Calculated properties

compound  space group  case  method  remark  result
amorphous Si₃N₄ (NH₂: 4.3 nm⁻², NH: 4.3 nm⁻²)  -  C atom (bonded to 3 H and N; C-N 1.46 Å) of intact adsorbed Zr(NMe2)4, areal coverage of 0.86 per square nanometer  HSE06 ΔSCF on r2SCAN+rVV10 geometries  not checked against measurements; one small patch, and a learned potential made the glass; the surface is metastable, as it has a lower form; partly dissociated, with a bond stretched by over 18%; a bond of the surface opens  C 1s core-electron binding energy shift (ΔCEBE) from C attached to 3 H and one N in gaseous Zr(N(CH3)2)4 -1.86 eV
LiZnGe  P6̄m2  crystal structure from r2SCAN  GGA-PBEsol  -  ballistic conductance per unit area across the (0001) plane 0.209 ×10¹⁵ S/m²; ballistic conductance per unit area across the (101̄0) plane 0.349 ×10¹⁵ S/m²; ballistic conductance per unit area across the (112̄0) plane 0.342 ×10¹⁵ S/m²; ballistic conductance per unit area across the (101̄1) plane 0.331 ×10¹⁵ S/m²
wurtzite Al₀.₆₇Sc₀.₃₃N with 16.7% La on the cation sublattice  -  (0001) film, +2% epitaxial strain, one Al₂₄Sc₁₆La₈N₄₈ SQS supercell  r2SCAN+rVV10  this method missed its lab check  thickness-mode electromechanical coupling coefficient kt² 17.7 %
gaseous Cu(OMe)  -  -  PBE0-D3(BJ)  -  r(Cu-O) between the central atom and the ligand 1.766 Å; q_IAO of the central Cu 0.59 e; atoms-in-molecules (AIM) charge of the central Cu atom 0.56 e
polar Pca2₁ Hf₀.₅Zr₀.₅O₂ containing Tm on 18.8% of cation sites together with compensating O-site vacancies on 4.69% of O sites  -  0 GPa, Hf₁₃Zr₁₃Tm₆O₆₁ quasirandom supercell, single configuration  HSE  not checked against measurements; the polar phase is strongly distorted; 4f levels left out  calculated E_gap (counting any defect levels) 4.98 eV
chlorine-passivated Si₀.₅Ge₀.₅(100)-(2×1) surface with a single Cl on every dimer atom  -  reaction Si2H6 → SiH2(SiH3)* + H* (opening one of the surface's Si-Ge bonds), 1.22 nm² of surface per supercell  HSE06-D3(BJ)//r2SCAN+rVV10  r2SCAN+rVV10 missed its lab check on barriers; a lower path may exist; a lower, reacted state exists; one random arrangement of the alloy  E_a from the adsorbed state 1.88 eV
otherwise clean GaN(10-10), strained by +3.0% in its plane  -  reaction H* + H* → H2(g) (recombinative desorption) at two bonded surface atoms (Ga-H and N-H), 1.40 nm² cell  r2SCAN+rVV10  not checked against measurements  E_rxn to fully separated products 1.88 eV; reaction energy to the adsorbed products, before desorption 1.73 eV; E_des of the gaseous product 0.14 eV
a-MoO₃ with 4.1 OH/nm² (Mo native oxide model)  -  reaction O-H* + MoO2Cl2 → O-MoO2Cl* + HCl at a full inhibitor layer of (dimethylamino)trimethylsilane (bound by SiMe3(NMe2) + H* → SiC3H9* + C2H7N; 2.7 per nm²), less one molecule per cell,, 1.46 nm² of surface per supercell  optB88-vdW//r2SCAN+rVV10  not checked against measurements; a structure isn't fully relaxed; one patch of a glass that a learned potential made  E(separated products) − E(separated reactants) 0.05 eV
rutile cell of 16 TiO₂ formula units with 2 Ti replaced with Al and 1 O atom removed  -  (001) film, biaxial strain ε = +2%, minimum-energy configuration among those sampled, Cm space group, ideal rutile coordinates with a ≤ b  r2SCAN+rVV10  not checked against measurements; the rutile cell can't hold a distortion that may lower it; the cell is polar, so this may be a frozen ferroelectric's response; undoped rutile TiO2 comes out much too soft; includes local shifts around the defects  ionic polarization calculated from formal charges 5.5 μC cm⁻²
the reaction Ru(CO)5* → Ru(CO)4* + CO* on Ru/Si-terminated CsCl-type RuSi(110)  -  -  optB88-vdW//rev-vdW-DF2  this method puts whole depositions too far uphill  ΔE_r (each adsorbed species calculated separately) -1.57 eV
clean GaN(0001) 2x2, Ga adatom model  -  neutral Sn atom on Ga's site, slab model with a 1.05 nm² lateral cell  HSE06-D3(BJ)//r2SCAN+rVV10  r2SCAN+rVV10 missed its lab check; the polar slab has an unscreened field  segregation energy from the fifth atomic layer to the top atomic layer (a site that bears an adatom) (negative if favourable) -2.30 eV; segregation energy from the fifth atomic layer to the top atomic layer (a threefold site) (negative if favourable) -2.16 eV; ΔE_seg from the 5th to the 3rd atomic layer (negative favours segregation) -0.33 eV
gas-phase reaction cyclo[C(CH2CH3)(SiH3)CHCHCHCH] → EtCp + SiH3  -  -  optB88-vdW//PBE0-D3(BJ)  not checked against measurements  298 K enthalpy of reaction 261.0 kJ/mol
Nb3Be2  P4/mbm  -  RPBE + Boltzmann transport  the same calculation in r2SCAN missed its lab check; the mean free path is too short for Boltzmann transport to be reliable  EMFP at 295 K, ∥ a (ρλ product / phonon-limited resistivity) 2.20 nm; EMFP at 295 K, ∥ c (ρλ product / phonon-limited resistivity) 2.56 nm; λ_e along a (current-weighted, T = 295 K) 2.57 nm; current-weighted electron mean free path along the c axis at 295 K 2.88 nm
one rhenium atom on free-standing graphene with a six-atom hole (one ring) whose 6 rim atoms each carry one hydrogen atom  -  -  r2SCAN+rVV10  this method missed its lab check; a second code binds it more weakly  energy at the penetration transition state, referenced to the free atom -0.19 eV
wurtzite Al₀.₆₇Sc₀.₃₃N with 8.33% Ga on the cation sublattice  -  (0001) layer under equibiaxial strain of 0%, one Al₂₈Sc₁₆Ga₄N₄₈ special quasi-random cell, domain-wall-free polarity inversion through the h-BN-like layered structure  r2SCAN+rVV10  -  P_s along c (ΔP/2) 111.5 μC cm⁻²; mean anion–cation relative displacement 1.069 Å; path-averaged dynamical charge of the anion -3.02 e
amorphous In-Ga-Zn oxide (In:Ga:Zn = 1:1:2)  -  O atom (bonded to 2 In, 1 Ga and 1 Zn at 1.82 to 2.27 Å), defect-free, quenched sample 2  LAK on r2SCAN geometries  such values missed their lab check; a learned potential made the glass  ¹⁷O C_Q -2.89 MHz